Relaxed structures from a DFT study of the reaction H2* → 2 H* on Rh(111) precovered with 7.9 NH per nm²

They can include metastable forms and reference structures, such as a clean host or a free molecule. Learned potentials proposed many of the starting structures, and made any amorphous part.

A slab (H8N8Rh64), relaxed in rev-vdW-DF2 with the first 32 atoms held:
80
Lattice="10.7803 0 0 -5.3901 9.336 0 0 0 22.5" pbc="T T F"
Rh 0 1.556 6
Rh 2.695 1.556 6
Rh 5.39 1.556 6
Rh 8.085 1.556 6
Rh -1.347 3.89 6
Rh 1.347 3.89 6
Rh 4.043 3.89 6
Rh 6.738 3.89 6
Rh -2.695 6.224 6
Rh 0 6.224 6
Rh 2.695 6.224 6
Rh 5.39 6.224 6
Rh -4.043 8.558 6
Rh -1.348 8.558 6
Rh 1.348 8.558 6
Rh 4.043 8.558 6
Rh 1.347 0.778 8.2
Rh 4.043 0.778 8.2
Rh 6.738 0.778 8.2
Rh 9.433 0.778 8.2
Rh 0 3.112 8.2
Rh 2.695 3.112 8.2
Rh 5.39 3.112 8.2
Rh 8.085 3.112 8.2
Rh -1.347 5.446 8.2
Rh 1.347 5.446 8.2
Rh 4.043 5.446 8.2
Rh 6.738 5.446 8.2
Rh -2.695 7.78 8.2
Rh 0 7.78 8.2
Rh 2.695 7.78 8.2
Rh 5.39 7.78 8.2
Rh 2.696 4.664 10.338
Rh 0.003 0.002 10.388
Rh 5.385 0.009 10.373
Rh -1.341 2.33 10.371
Rh 1.35 2.346 10.383
Rh 4.049 2.331 10.416
Rh 6.743 2.338 10.357
Rh -2.69 4.661 10.4
Rh 0.002 4.668 10.394
Rh 5.389 4.674 10.362
Rh -4.035 7.006 10.364
Rh -1.355 6.999 10.358
Rh 1.344 7 10.401
Rh 4.038 6.997 10.357
Rh -2.692 9.328 10.371
Rh 2.698 9.33 10.372
Rh 5.373 6.277 12.546
Rh 3.992 8.494 12.512
Rh 2.692 1.514 12.566
Rh 1.389 3.929 12.56
Rh 6.687 3.889 12.562
Rh 2.708 6.243 12.604
Rh -1.33 8.594 12.611
Rh 0.029 1.545 12.707
Rh 8.149 1.534 12.663
Rh -1.348 3.843 12.66
Rh 4.007 3.915 12.722
Rh -2.77 6.2 12.711
Rh -0.049 6.212 12.698
Rh 1.367 8.524 12.7
Rh -4.033 8.551 12.745
Rh 5.361 1.588 12.761
N 1.427 0.812 13.918
N 6.807 0.771 13.875
N -1.333 2.323 13.916
N 5.412 3.216 13.896
N 2.616 4.743 13.881
N -1.409 5.377 13.882
N 6.616 6.953 13.911
N -0.041 7.795 13.861
H 1.453 0.837 14.944
H 6.836 0.762 14.903
H 9.421 2.329 14.944
H 5.457 3.229 14.923
H 2.56 4.764 14.906
H -1.39 5.376 14.91
H 6.567 6.913 14.937
H -0.061 7.824 14.888
